Simulation summary

a single Ag adatom on Cu(110) under 3% of biaxial compression | r²SCAN+rVV10 (remark: this method missed its lab check on metal adatoms) | energy of adsorption from the free atom (negative for stable adsorption) -3.036 eV
isolated Sb_ad on H:Si(100)-(2×1) (one Si–H bond per dimer atom) | rev-vdW-DF2 (remark: not checked against measurements) | energy of adsorption from the free atom (negative for stable adsorption) -2.205 eV
Ge adatom on Pd(111) | DFT (PBEsol) (remark: not checked against measurements) | energy of adsorption from the free atom (negative for stable adsorption) -5.775 eV
Cr adatom on Ru(0001) | RPBE (remark: the same calculation in r2SCAN+rVV10 missed its lab check on metal adatoms; functionals disagree on its spin) | energy of adsorption from the free atom (negative for stable adsorption) -2.795 eV
a single Re adatom on W(100) | RPBE (remark: the same calculation in r2SCAN+rVV10 missed its lab check on metal adatoms) | energy of adsorption from the free atom (negative for stable adsorption) -6.880 eV
single Co atom adsorbed on the Rh(111) surface at a biaxial tensile strain of 1.5% | DFT (PBEsol) (remark: the same calculation in r2SCAN+rVV10 missed its lab check on metal adatoms) | energy of adsorption from the free atom (negative for stable adsorption) -4.494 eV
a single Pt adatom on monolayer 1T-ZrS2 | DFT (PBEsol) (remark: the same calculation in r2SCAN+rVV10 missed its lab check on metal adatoms) | energy of adsorption from the free atom (negative for stable adsorption) -5.702 eV
individual palladium adatom on the surface of monolayer 1T-HfS2 | rev-vdW-DF2 (remark: the same calculation in r2SCAN+rVV10 missed its lab check on metal adatoms) | energy of adsorption from the free atom (negative for stable adsorption) -3.402 eV